Computed values

formula & case & method & remark & result \\
\hline
aqueous deprotonation step [TaOF2(OH)2(H2O)]⁻ → [TaOF2(OH)3]²⁻ + H⁺ & - & LC-ωPBE-D3(BJ)/SMD//B3LYP-D4 with no outer waters and a literature proton hydration energy & the same calculation in ωB97M-V/SMD missed its lab check; the method's mean absolute error on like measurements is 4.1 log units & pKa (25 °C) 12.4 \\
reaction [Co(C2H4NO2)(H2O)4]²⁺ ⇌ [Co(C2H4NO2)(OH)(H2O)3]⁺ + H⁺ in aqueous solution & ligand, in any protonation state: glycinate & PBE0-D3(BJ)/SMD//B3LYP-D4 with 12 explicit outer waters & the same calculation in ωB97M-V/SMD missed its lab check; the method's mean absolute error on like measurements is 2.2 log units & pKa (25 °C) 6.0 \\
the aqueous equilibrium [Cr(C6H5O2)(H2O)4]²⁺ ⇌ [Cr(C6H4O2)(H2O)4]⁺ + H⁺ & ligand, in any protonation state: catecholate & r2SCAN-D4/SMD//B3LYP-D4 with 12 explicit outer waters & the same calculation in ωB97M-V/SMD missed its lab check; the method's mean absolute error on like measurements is 2.6 log units & pKa (25 °C) -1.6 \\
aqueous-phase deprotonation step [Fe(C2O4)(H2O)4] → [Fe(C2O4)(OH)(H2O)3]⁻ + H⁺ & ligand, in any protonation state: oxalate & PBE0-D3(BJ)/SMD//B3LYP-D4 with no outer waters and a literature proton hydration energy & the same calculation in ωB97M-V/SMD missed its lab check; the method's mean absolute error on like measurements is 4.1 log units & pKa (25 °C) 11.9 \\
the aqueous equilibrium [Ba(H2PO4)(H2O)8]⁺ ⇌ [Ba(HPO4)(H2O)7] + H2O + H⁺ & ligand, in any protonation state: phosphate & PBE0-D3(BJ)/SMD//B3LYP-D4 with no outer waters and a literature proton hydration energy & the same calculation in ωB97M-V/SMD missed its lab check; the method's mean absolute error on like measurements is 4.1 log units & pKa (25 °C) 4.2 \\
reaction [La(C2HO4)(H2O)7]²⁺ ⇌ [La(C2O4)(H2O)7]⁺ + H⁺ in aqueous solution & ligand, in any protonation state: oxalate & PBE0-D3(BJ)/SMD//B3LYP-D4 with no outer waters and a literature proton hydration energy & the same calculation in ωB97M-V/SMD missed its lab check; the method's mean absolute error on like measurements is 4.1 log units & pKa (25 °C) 1.2 \\
acid–base equilibrium [Au(C3H4N2)(H2O)3]³⁺ ⇌ H⁺ + [Au(C3H4N2)(OH)(H2O)2]²⁺ in aqueous medium & ligand, in any protonation state: pyrazole & PBE0-D3(BJ)/SMD//B3LYP-D4 with 12 explicit outer waters & the same calculation in ωB97M-V/SMD missed its lab check; the method's mean absolute error on like measurements is 2.2 log units & pKa (25 °C) -3.4 \\
ionization equilibrium [Fe(CH2N5)(H2O)5]⁺ ⇌ H⁺ + [Fe(CH2N5)(OH)(H2O)4] in aqueous media & ligand, in any protonation state: 5-aminotetrazolate & ωB97M-V/SMD//B3LYP-D4 with no outer waters and a literature proton hydration energy & this method missed its lab check; the method's mean absolute error on like measurements is 4.1 log units & pKa (25 °C) 8.1; standard molar Gibbs energy of reaction at 25 °C 46.1 kJ/mol \\
the aqueous equilibrium [Co(C6H5N3)(H2O)5]³⁺ ⇌ [Co(C6H5N3)(OH)(H2O)4]²⁺ + H⁺ & ligand, in any protonation state: benzotriazole & LC-ωPBE-D3(BJ)/SMD//B3LYP-D4 with no outer waters and a literature proton hydration energy & the same calculation in ωB97M-V/SMD missed its lab check; the method's mean absolute error on like measurements is 4.1 log units & pKa (25 °C) -2.2 \\
reaction [As(C2H4NO2)(OH)2] + H2O ⇌ [As(C2H4NO2)(OH)3]⁻ + H⁺ in aqueous solution & ligand, in any protonation state: glycinate & ωB97M-V/C-PCM//B3LYP-D4 with no outer waters and a literature proton hydration energy & the same calculation in ωB97M-V/SMD missed its lab check & pKa (25 °C) 6.2 \\
acid–base equilibrium [Ga(C2H3N3)2(H2O)4]³⁺ ⇌ H⁺ + [Ga(C2H3N3)2(OH)(H2O)3]²⁺ in aqueous medium & ligand, in any protonation state: 1,2,4-triazole & PBE0-D3(BJ)/SMD//B3LYP-D4 with 12 explicit outer waters & the same calculation in ωB97M-V/SMD missed its lab check; the method's mean absolute error on like measurements is 2.2 log units; a structure keeps a stray imaginary mode & pKa (25 °C) -0.2 \\
aqueous equilibrium [Ce(C6H4O2)2(H2O)4]⁻ ⇌ [Ce(C6H4O2)2(OH)(H2O)]²⁻ + 2 H2O + H⁺ & ligand, in any protonation state: catecholate & ωB97M-V/C-PCM//B3LYP-D4 with no outer waters and a literature proton hydration energy & the same calculation in ωB97M-V/SMD missed its lab check & pKa (25 °C) 13.9 \\
loss of H⁺ and H2O from aqueous [As(C2O4)(OH)4]⁻ to give [AsO2(C2O4)(OH)]²⁻ & ligand, in any protonation state: oxalate & PBE0-D3(BJ)/SMD//B3LYP-D4 with no outer waters and a literature proton hydration energy & the same calculation in ωB97M-V/SMD missed its lab check; the method's mean absolute error on like measurements is 4.1 log units & pKa (25 °C) 11.5 \\